Calculated properties

KLaSn2O6 (potassium lanthanum tin oxide) (I-42m), -1% biaxial strain in the (001) plane by r2SCAN+rVV10 => theoretical bandgap energy 2.56 eV
Mg7CuO8 (magnesium copper oxide) (R-3m), at 15 GPa by GGA-PBEsol => volume per atom 8.6 A^3/atom
In2Hf2O7 (C2/m), on the lattice of Ga2Hf2O7 by DD-RSH-CAM => theoretical bandgap energy 4.27 eV
Sc-Pd-Zn-Ga compound ScPd4ZnGa2 (Immm) by r2SCAN-L (remark: doubtful: it includes the strain energy of another functional's geometry) => total energy with respect to the P4/mmm configuration with 100% unlike-atom pairs 15.96 meV per atom
Zn5CrNi2O8 (P4/mmm) by HSEsol => theoretical bandgap energy 0.00 eV
Ag-Ni compound Ag8Ni (I4/mmm), +3% biaxial strain in the (001) plane, other dimensions held by HSE06 => strain energy per atom 16.64 meV per atom, avg. in-plane stress (+ = tension) 4.803 GPa
TaW2Re4 (I4mm) by PET-MAD-S 1.6 (machine-learned potential) (remark: without LO-TO splitting) => ω_max(Γ) 178 cm-1
Rh-Co-Ru-Ni compound RhCoRu2Ni2 (Cm), at 16 GPa by MACE-MPA-0 (machine-learned potential) => volume per atom 11.9 A^3/atom